Calculated properties

Measurements on InSe (phase not stated) find an electron mass of 0.143 m_e. When monoclinic indium monoselenide is calculated with PBE+D3(BJ), the effective mass of electrons is 0.22 m_e.

We ran r2SCAN meta-GGA on LaOPZn (P4/nmm, #129) (biaxial ε_∥ = +0.5%, (100) plane) and found that its effective mass of electrons is 0.26 m_e.

We ran DFT (PBE) on HfO₈SiZr₂ (Pmm2, #25) and found that its effective mass of electrons is 0.41 m_e.

When antimony trisulfide (C2/m, #12) is calculated with PBE+D3(BJ), the effective mass of electrons is 0.23 m_e.

We ran r2SCAN+rVV10 on the hafnium zirconium tin sulfide Hf₂Zr₂SnS₁₀ (P-3m1, #164) (biaxial ε_∥ = +0.75%, (0001) plane) and found that its effective mass of electrons is 0.66 m_e.

We ran DFT (PBE) on the sodium lithium sulfide Na₂LiS₃ (Amm2, #38) ((001) plane strained biaxially by +2%, remaining dimensions unchanged) and found that its effective mass of electrons is 0.37 m_e.

We ran PBE+D3(BJ) on ordered WSe₀.₂₅S₁.₇₅ (Cm, #8) (remark: doubtful) and found that its effective mass of electrons is 0.50 m_e.

When cubic rubidium hexafluorosilicate (uniaxially strained by +1% along [001]) is calculated with DFT (PBEsol), the effective mass of electrons is 0.53 m_e.

When magnesium metagermanate (C2/m, #12) (biaxial ε_∥ = -3%, (001) plane) is calculated with DFT (PBE), the effective mass of electrons is 0.32 m_e.

When BaCaSn2O6 (P4/mmm) (on the lattice of BaPbSn2O6) is calculated with DFT (PBEsol) (remark: doubtful: the gap is so narrow that the bands may be inverted), the effective mass of electrons is 0.12 m_e.

We ran mBJ on the lithium lanthanum titanium oxide LiLaTi₂O₆ (I-42m, #121) (under an applied pressure of 3 GPa) and found that its effective mass of electrons is 0.96 m_e.

When the potassium molybdenum sulfide KMoS₂ (P-1, #2) is calculated with SCAN, the effective mass of electrons is 0.59 m_e.

Experimentally, In0.5Ga0.5P (partially ordered, R3m) has an electron mass of 0.08 m_e (film, from linear shift of interface free-electron to acceptor line in GaAs/In0.5Ga0.5P heterostructure, magneto-photoluminescence). We ran GLLB-SC on CuPt-ordered In₀.₅Ga₀.₅P ((0001) plane strained biaxially by +3%, remaining dimensions unchanged) and found that its effective mass of electrons is 0.10 m_e.

We ran SCAN on Ge2STe (Pm) (+1.6% biaxial strain in the (100) plane, other dimensions held) and found that its effective mass of electrons is 0.27 m_e.

We ran DFT (PBE) on sodium antimonate (R3c, #161) and found that its effective mass of electrons is 0.57 m_e.

We ran DFT (PBEsol) on ordered Ge₀.₇₅Si₀.₂₅O₂ (C2, #5) ((001) plane strained biaxially by +2%, remaining dimensions unchanged) and found that its effective mass of electrons is 0.52 m_e.

When ordered Zr₀.₂₅Ti₀.₇₅O₂ (C222, #21) (biaxial ε_∥ = +0.8%, (010) plane) is calculated with DFT (PBE), the effective mass of electrons is 0.68 m_e.

We ran DFT-LDA on the lead bismuth titanium oxide PbBi₂TiO₆ (R3, #146) (biaxial ε_∥ = +1%, (0001) plane) (remark: doubtful) and found that its effective mass of electrons is 0.85 m_e.

We ran r2SCAN meta-GGA on MnTe (Cmc21) and found that its effective mass of electrons is 0.74 m_e.

When ordered InSe₀.₇₅S₀.₂₅ (P3m1, #156) is calculated with DFT-LDA (remark: doubtful: the gap is so narrow that the bands may be inverted), the effective mass of electrons is 0.06 m_e.

When Mg4ZnO5 (I4/mmm) is calculated with DFT (PBE), the effective mass of electrons is 0.34 m_e.

We ran LDA+U on the cadmium hafnium molybdenum oxide CdHfMoO₆ (P312, #149) and found that its effective mass of electrons is 1.28 m_e.

When ordered Mg₀.₅Zn₀.₅Sc₂O₄ (F-43m, #216) (uniaxially strained by +1.2% along [001]) is calculated with DFT (PBEsol), the effective mass of electrons is 0.55 m_e.

When AsNbO₄ (Cmcm, #63) is calculated with WC (remark: doubtful), the effective mass of electrons is 0.54 m_e.

When PbCdF4 (P4/mmm) is calculated with DFT (PBEsol), the effective mass of electrons is 0.48 m_e.

Experimentally, unstrained WO3 (P21/c) has an electron mass of 0.9 m_e (298 K, approximate value). When tungsten trioxide (P1, #1) (biaxial ε_∥ = -2.25%, (001) plane) is calculated with r2SCAN meta-GGA (remark: doubtful), the effective mass of electrons is 2.22 m_e.

When Al₃AsP₂ (P3m1, #156) is calculated with PBEsol+D3(BJ), the effective mass of electrons is 0.31 m_e.

When thallium lead iodide (Cmcm, #63) (+1.5% [001]/[100] shear strain) is calculated with DFT (PBEsol), the effective mass of electrons is 0.35 m_e.

When the lanthanum yttrium nitride LaY₄N₅ (R-3m, #166) is calculated with DFT (PBE) (remark: doubtful: the gap is so narrow that the bands may be inverted), the effective mass of electrons is 0.15 m_e.

When Ag₂MgS₄Si (Pmn2₁, #31) is calculated with DFT (PBE), the effective mass of electrons is 0.23 m_e.

When alpha-lead(II) oxide (P4/nmm, #129) is calculated with rev-vdW-DF2, the effective mass of electrons is 0.35 m_e.

When the gallium aluminum sulfide GaAlS₃ (Cm, #8) is calculated with PBEsol+D3, the effective mass of electrons is 0.58 m_e.